First-principles data

Within DFT (r2SCAN), tetragonal Sn3Ni12Sc (P4/mmm, tetragonal) is found to have a lowest antisite pair formation energy of 0.10 eV.

Ag on Sn's site in SnGeTe2 (Pm) was studied in the study of a defect (r2SCAN+rVV10, against HSE06's band edges), where its defect formation energy at mid-gap under the most favorable growth conditions equals -0.34 eV and its ΔHf of the defect at EF = E_VBM + Eg/2 on its energetically preferred site, in its most favorable growth limit equals -0.34 eV.